Computed values

AlGaPt in F-43m, cubic by DFT (r2SCAN) -> imaginary part of the interband dielectric function at 3 eV 3.1, imaginary part of the interband dielectric function at 5 eV 5.2
In2CuTi in P4/mmm, tetragonal by DFT (r2SCAN) -> imaginary part of the interband dielectric function at 0.5 eV 48, imaginary part of the interband dielectric function at 0.75 eV 28, imaginary part of the interband dielectric function at 1 eV 18, imaginary part of the interband dielectric function at 1.25 eV 19, imaginary part of the interband dielectric function at 1.5 eV 18, imaginary part of the interband dielectric function at 2 eV 18
Al3NiHf2 in P63/mmc, hexagonal by DFT (r2SCAN) -> ratio of absorption cross-section to particle volume for a small sphere suspended in water at wavelengths of 400 to 700 nm 14 μm²/μm³, ratio of absorption cross-section to particle volume for a small sphere suspended in water at wavelengths of 700 to 1350 nm 5.7 μm²/μm³
Au2La4O9 in Pbcn, orthorhombic by r2SCAN + SOC -> VB spin splitting 0.00 meV, α (VB spin splitting) 0.00 eV Å, conduction-electron spin splitting 0.00 meV, coefficient α of the linear-in-k spin splitting in the conduction band 0.00 eV Å
Tl2SHCl in P21/m, monoclinic by r2SCAN+rVV10 -> mean net atomic charge of Tl from Bader analysis 0.66 e, mean net atomic charge of H from Bader analysis -0.05 e, mean net atomic charge of S from Bader analysis -0.54 e, mean net atomic charge of Cl from Bader analysis -0.72 e
iron tetraphosphide in P21/c, monoclinic by DFT (r2SCAN) -> average volume of iron atoms by Bader partitioning 10.5 Å^3, average volume of phosphorus atoms by Bader partitioning 15.2 Å^3
CsNpNbO6 in Imma by r2SCAN+U -> Nb quadrupolar coupling constant CQ (absolute value) 63.9 MHz, position of the highest-frequency peak in the niobium NQR spectrum 10.6 MHz
HgRbF5 in C2/m, monoclinic by DFT (r2SCAN) -> C11 27.8 GPa, C12 15.9 GPa, C13 13.2 GPa, C22 40.5 GPa, C23 15.0 GPa, C33 34.6 GPa